In the lab, Ta (Im-3m) shows a mean surface energy of 2.5 J/m² (solid at melting point). At the optB88-vdW level, the bcc tantalum(110) surface (18.5 Å film) (remark: doubtful: it includes the strain energy of another functional's geometry) shows a surface energy γ of 2.55 J m⁻².
At the TPSS level, the (001) surface of beta-TaNO (P21/c) (7.7 Å film) (remark: doubtful: it includes the strain energy of another functional's geometry) shows a surface energy γ of 1.72 J m⁻².